First-principles data

BAs (F-43m) with 6.25% of the As atoms replaced by Ge (2.3×10²¹ cm⁻³) (periodic array of neutral dopants, at the undoped r2SCAN lattice, no spin-orbit coupling) was studied in r2SCAN (remark: not checked against measurements), where its calculated band gap of the undoped host equals 1.368 eV.
Ge-doped InSb (F-43m, 4.5×10²⁰ cm⁻³, 3.12% of Sb sites substituted) (periodic array of neutral dopants, at the undoped r2SCAN+rVV10 lattice, no spin-orbit coupling) was studied in r2SCAN (remark: not checked against measurements), where its calculated band gap of the undoped host equals 0.112 eV.